First-principles data

* beta-cristobalite SiO$_{2}$ (I$\bar{4}$2d, tetragonal), neutral silicon monovacancy (VSi), 24-site supercell: LDA net spin moment of the cell 3.999 μB, largest spin moment on one atom 0.719 μB
* CsNa2SbSe4 (I-42m), P substituting for Se, 1 in 16: PBEsol net spin moment of the cell 1 μB, largest spin moment on one atom 0.470 μB
* In$_{3}$Ga$_{2}$Al$_{2}$Sb$_{7}$ (indium gallium aluminum antimonide) (Cm, monoclinic), neutral indium monovacancy (VIn) (site 2 of 3), 42-site supercell: HSE06 (remark: doubtful) net spin moment of the cell 0.000 μB, largest spin moment on one atom 0.203 μB
* 2H delafossite AlCuO$_{2}$, tantalum on the copper site (TaCu), x_Ta = 12.5%: r²SCAN+rVV10 net spin moment of the cell 1.999 μB
* CuGd$_{2}$S$_{2}$Te$_{2}$O$_{14}$ (P$\bar{1}$, triclinic), neutral oxygen monovacancy (VO) (site 1 of 7), 42-site supercell: r2SCAN net spin moment of the cell 30 μB, largest spin moment on one atom 6.938 μB
* CoAlCl$_{6}$ (cobalt aluminum chloride), neutral cobalt monovacancy (VCo) in a sheet, 32-site supercell: PBEsol net spin moment of the cell 3 μB, largest spin moment on one atom 0.308 μB
* MgZn3S4 (I-42m), Sb substituting for S, 1 in 16: mBJ (remark: doubtful) net spin moment of the cell 1 μB, largest spin moment on one atom 0.304 μB
* RbAuCl$_{4}$ (rubidium gold chloride) (C2/c, monoclinic), selenium on the chlorine site (SeCl) (4-fold site), sublattice concentration 1/24: r2SCAN net spin moment of the cell 1 μB, largest spin moment on one atom 0.560 μB
* Li$_{2}$MgRuO$_{4}$ (lithium magnesium ruthenium oxide) (P2/m, monoclinic), neutral lithium-on-ruthenium antisite (LiRu), 32-site supercell: r2SCAN net spin moment of the cell 9 μB, largest spin moment on one atom 1.753 μB
* In6P2As3Sb (P-4m2), Sn substituting for Sb, 1 in 4: HSE06 (remark: doubtful) net spin moment of the cell 1 μB
* Rb$_{2}$NiAs$_{2}$ (rubidium nickel arsenide) (Cmcm, orthorhombic), neutral rubidium monovacancy (VRb) (16-fold site), 30-site supercell: r2SCAN net spin moment of the cell 1 μB, largest spin moment on one atom 0.301 μB
* Rb2Sb2SSe3 (P1), As substituting for Se (site 1 of 3), 1 in 12: MS-B86bl net spin moment of the cell 0.999 μB, largest spin moment on one atom 0.214 μB
* ordered W$_{0.5}$Mo$_{0.5}$S$_{0.5}$Se$_{1.5}$ (P$\bar{6}$m2, hexagonal), antimony on the molybdenum site (SbMo), sublattice concentration 1/6: r2SCAN (remark: doubtful) net spin moment of the cell 0.360 μB, largest spin moment on one atom 0.147 μB
* KCsSeF$_{6}$ (P312, trigonal), neutral selenium self-interstitial (Se$_\text{i}$), 27-site supercell: PBEsol net spin moment of the cell 2 μB, largest spin moment on one atom 1.381 μB
* Ca2PtO4 (Cmmm), N substituting for O (4-fold site), 1 in 16: PBEsol net spin moment of the cell 1 μB, largest spin moment on one atom 0.442 μB
* HfGeO$_{4}$ (C2/c, monoclinic), rhodium on the germanium site (RhGe), sublattice concentration 1/4: PBEsol net spin moment of the cell 1 μB, largest spin moment on one atom 0.591 μB
* TiSi4C5 (Imm2), neutral Ti vacancy, 50-atom cell: r2SCAN net spin moment of the cell 2 μB
* FeSb4 (C2221), neutral N interstitial, 30-atom cell: PBEsol (remark: doubtful: the moment doesn't fit the electron count, so bands are partly filled on this k-mesh) net spin moment of the cell 0.640 μB, largest spin moment on one atom 0.277 μB
* chalcopyrite AgInS2 (I-42d), Zr substituting for In, 1 in 8: EV93 net spin moment of the cell 0.910 μB, largest spin moment on one atom 0.480 μB
* FrAuCl$_{3}$ (francium gold chloride) (I4/mmm, tetragonal), sulfur on the chlorine site (SCl) (site 1 of 2), sublattice concentration 1/24: r2SCAN net spin moment of the cell 1 μB, largest spin moment on one atom 0.535 μB
* Ba$_{2}$TiFeO$_{6}$ (barium titanium iron oxide) (Fm$\bar{3}$m, cubic), neutral titanium monovacancy (VTi), 40-site supercell: HSEsol net spin moment of the cell 12.43 μB, largest spin moment on one atom 3.016 μB
* Cr-Pt-Au compound CrPt$_{6}$Au (P4/mmm, tetragonal), gallium on the gold site (GaAu), sublattice concentration 1/4: OFR2 (remark: doubtful) net spin moment of the cell 9.759 μB
* InAl$_{5}$Sb$_{6}$ (indium aluminum antimonide) (Pm, monoclinic), neutral antimony monovacancy (VSb) (site 6 of 6), 48-site supercell: PBEsol (remark: doubtful) net spin moment of the cell 0.250 μB, largest spin moment on one atom 0.029 μB
* MnBi$_{2}$S$_{4}$ (manganese bismuth sulfide) (I4$_{1}$/amd, tetragonal), germanium on the bismuth site (GeBi), sublattice concentration 1/8: r2SCAN (remark: doubtful: the cell isn't fully relaxed) net spin moment of the cell 0.889 μB, largest spin moment on one atom 4.344 μB
* K$_{2}$UO$_{4}$ (potassium uranium oxide) (I4/mmm, tetragonal), neutral uranium monovacancy (VU), 35-site supercell: PBEsol+SOC (remark: doubtful: the moment doesn't fit the electron count, so bands are partly filled on this k-mesh) net spin moment of the cell 2.424 μB, largest spin moment on one atom 0.797 μB, largest orbital moment on one atom, in size 0.006 μB
* HfVF6 (Fm-3m), neutral F vacancy, 32-atom cell: TM net spin moment of the cell 13 μB, largest spin moment on one atom 2.800 μB
* CaV$_{2}$O$_{6}$ (calcium vanadium oxide) (C2/m, monoclinic), tungsten on the vanadium site (W$_\text{V}$), sublattice concentration 1/6: WC net spin moment of the cell 1 μB, largest spin moment on one atom 0.259 μB
* VRbP$_{2}$S$_{7}$ (C2, monoclinic), neutral phosphorus self-interstitial (P$_\text{i}$), 33-site supercell: TM net spin moment of the cell 5 μB, largest spin moment on one atom 1.752 μB
* Al$_{3}$In$_{3}$P$_{4}$As$_{2}$ (P3m1, trigonal), silicon on the phosphorus site (SiP) (site 4 of 4), sublattice concentration 1/12: DD-RSH-CAM (remark: doubtful) net spin moment of the cell 0.000 μB, largest spin moment on one atom 0.000 μB
* Li2BaSiSSe3 (Cm), Sb substituting for Se (site 1 of 2), 1 in 12: PBEsol net spin moment of the cell 1 μB, largest spin moment on one atom 0.243 μB
* EuMg$_{2}$H$_{6}$ (europium magnesium hydride) (P4/mmm, tetragonal), neutral hydrogen monovacancy (VH) (14-fold site), 36-site supercell: PBEsol (remark: doubtful) net spin moment of the cell 28.64 μB, largest spin moment on one atom 6.657 μB
* PdK$_{5}$O$_{2}$Br (P4/mmm, tetragonal), neutral bromine-on-palladium antisite (BrPd), 36-site supercell: LDA (remark: doubtful) net spin moment of the cell 0.000 μB, largest spin moment on one atom 0.000 μB